| crystal | method | segregation energy from the bulk [eV] | shift of the electron barrier [eV] |
|---|---|---|---|
| a-Ti₀.₃₃Si₀.₆₇/Si interface model 2 with Ga_Si in plane 2 (site 1, 4 Si in the first shell) | HSE06 with spin–orbit coupling | -0.44 | 0.124 |
| B_Si defect at film site 12 of Si/a-Ti₀.₃₃Si₀.₆₇ interface sample 1 (coordination environment: 4 Ti, 4 Si) | r2SCAN (our DFT code, on VASP's structure) | -0.71 | 0.024 |